compound, system, theory, remark, result
"hydroxylated m-HfO₂(1̄11) with 2.3 terminal OH, 2.3 bridging OH and 2.3 H₂O per nm²", "surface O atom (bonded to H and 3 Hf; donating an H bond to O; 1.4 Å below the adsorbate-free surface's top heavy atom) beside reacted hexafluoroacetylacetone (enol) (split into C5HF6O2 (on Hf) and H (on O)), 0.76 nm⁻² coverage", HSE06 ΔSCF on r2SCAN+rVV10 geometries, "its lab check passed, but had no case like this; other products may be lower", BE(O 1s) relative to E_vac of the surface prior to adsorption (single-line experimental calibration) 536.39 eV; oxygen 1s core-electron binding energy shift (ΔCEBE) from the same level in the substrate 1.66 eV
"hydroxylated monoclinic ZrO2(-111), with 4.5 bridging OH per nm²", "surface O atom (bonded to Zr, and to Zr of the adsorbate; accepting an H bond from O; 0.3 Å above the adsorbate-free surface's top heavy atom) beside the adsorbed product of the step O-Zr(C5H5)(NMe2)2* → O-Zr(C5H5)(NMeCH2)* + HNMe2 (earlier: ZrCp(NMe2)3 binds at O-H and loses NMe2 as HNMe2), coverage 0.75 per nm²", r2SCAN ΔSCF on r2SCAN+rVV10 geometries, "its lab check passed, but had no case like this; the product may have lower forms", BE(O 1s) relative to E_vac of the surface prior to adsorption (single-line experimental calibration) 533.97 eV; oxygen 1s core-electron binding energy shift (ΔCEBE) from the same level in the substrate -0.69 eV; initial-state contribution to the substrate-referenced oxygen 1s binding-energy shift -0.62 eV; final-state contribution to the O 1s core-level shift relative to the substrate peak -0.07 eV
a-InGaZnO₄ with OH coverage of 6.9 nm⁻², "surface O atom (bonded to Ga, and to Zr of the adsorbate; 0.1 Å above the adsorbate-free surface's top heavy atom) beside the adsorbed product of the step O-H* + O-Zr(NEtMe)3* → (O)2Zr(NEtMe)2* + HNEtMe (earlier: Zr(NEtMe)4 binds at O-H and loses NEtMe as HNEtMe), 0.86 nm⁻² coverage", r2SCAN ΔSCF on r2SCAN+rVV10 geometries, "its lab check passed, but had no case like this; one small patch, and a learned potential made the glass; the surface is metastable, as it has a lower form; the product may have lower forms", BE(O 1s) relative to E_vac of the surface prior to adsorption (single-line experimental calibration) 535.04 eV; oxygen 1s core-electron binding energy shift (ΔCEBE) from the same level in the substrate 0.49 eV; initial-state contribution to the substrate-referenced oxygen 1s binding-energy shift 0.02 eV; final-state contribution to the O 1s core-level shift relative to the substrate peak 0.47 eV
(101) surface of α-cristobalite SiO₂ with a single-silanol density of 4.9 nm⁻², "surface O atom (bonded to Si, and to Si of the adsorbate; 0.1 Å above the adsorbate-free surface's top heavy atom) beside the adsorbed product of the step O-SiMe2(NMe2)* + O3 → O-SiMe(NMe2)(OOOMe)* (earlier: SiMe2(NMe2)2 binds at O-H and loses NMe2 as HNMe2), 0.61 nm⁻² coverage", HSE06 ΔSCF on r2SCAN+rVV10 geometries, "its lab check passed, but had no case like this; the product may have lower forms", BE(O 1s) relative to E_vac of the surface prior to adsorption (single-line experimental calibration) 537.74 eV; oxygen 1s core-electron binding energy shift (ΔCEBE) from the same level in the substrate -0.21 eV